crystal, symmetry, method, result
In2Tc2O7, Fd-3m, r2SCAN meta-GGA, resultant moment per magnetic site with spin orientations relaxed 0.00 μB
Al3C, P-3m1, r2SCAN meta-GGA, magnetization M 0.00 Bohr magnetons per atom
Sc2TaOs5B2, P4/mbm, r2SCAN meta-GGA, computed bandgap energy 0.00 eV
V3CS2, R-3m, DFT (PBEsol), volume 11.5 Å^3/atom
PbMnGeO4 (100) surface, Pnma, r2SCAN+U+rVV10, surface energy per unit area 0.42 J m-2
Li2MnSiO4(O2), P21/m, HSE06 hybrid DFT, computed bandgap energy 2.65 eV
NaMnFe3W2O12, R3, r2SCAN+U, magnetization M 0.00 Bohr magnetons per atom
FeOs4AlB2, P-6m2, r2SCAN meta-GGA, E_f -0.10 eV atom⁻¹
SrLaCoSbO6, Pc, r2SCAN+U, largest local moment 2.62 μB; magnetization 0.00 T; FM stabilisation energy against the most favourable competing order -9.2 meV per magnetic atom
Zn2N, P-3m1, r2SCAN meta-GGA, density 6.30 g/cm^3; energy relative to the most stable decomposition products 38 meV per atom; atomisation energy per atom 2.56 eV atom⁻¹; density of states at the Fermi energy 0.07 per eV per atom
Li5Nb6O18, P1, r2SCAN meta-GGA, "stabilisation energy of the lowest-energy order found (collinear or non-collinear) with respect to the candidate's own magnetic order 0.0 meV per magnetic atom; non-collinear energy gain ΔE at fixed cell and atomic positions 0.0 meV per magnetic atom; E(lowest collinear) − E(noncollinear) 0.0 meV per magnetic atom; noncoplanar stabilization energy relative to the most stable coplanar or collinear spin configuration 0.0 meV per magnetic atom; ΔE = E(FM) − E(lowest order, noncollinear included) 0.0 meV per magnetic atom; net magnetization after relaxing the spin orientations 0.04 T"
MoAgAsS, P63mc, HSE06 hybrid DFT, computed direct gap Eg^dir 1.32 eV